First-principles data

| compound | symmetry | experiment | theory | G [GPa] | Young's modulus [GPa] | negative ratio of transverse to axial strain | density ρ [g/cc] | inverse volume compressibility [GPa] | A_U |
|---|---|---|---|---|---|---|---|---|---|
| tetragonal MgSc8S4 | I4/m | - | DFT (r2SCAN) | 38.7 | 98.3 | 0.27 | 3.11 | 70.9 | 1.2 |
| monoclinic Pd4Pt2Au | C2/m | - | DFT (r2SCAN) | 46.6 | 129 | 0.39 | 15.6 | 194 | 1.5 |
| orthorhombic GdSI | Pmmn | GdSI (hexagonal, P-6): density = 4.98 g/cm³ (X-ray density) | r2SCAN+rVV10 | 13.7 | 33.6 | 0.23 | 5.02 | 14.5 | 3.0 |
| Ba2Ca3Al3Ge4 | P-62m | - | DFT (r2SCAN) | 25.3 | 63.5 | 0.26 | 3.85 | 43.2 | 0.54 |
| tetragonal Ti2Co2IrPtZn2 | P-4m2 | - | DFT (r2SCAN) | 71.4 | 191 | 0.33 | 11.2 | 191 | 2.0 |
| monoclinic PrSbO4 | P2_1/c | - | DFT (r2SCAN) | 41.1 | 113 | 0.38 | 6.68 | 151 | 16 |
| orthorhombic Nb2Co3Rh3 | Pmmm | - | DFT (r2SCAN) | 106 | 274 | 0.29 | 10.4 | 216 | 1.3 |
| rhombohedral Ca4N2HBr | R-3m | - | DFT (r2SCAN) | 40.4 | 98.2 | 0.22 | 3.08 | 56.0 | 0.31 |